First-principles data

AlZn3GaSe6 (R3m) / PET-OMAD-S+D3(BJ) (machine-learned potential) / bulk elastic modulus 63 GPa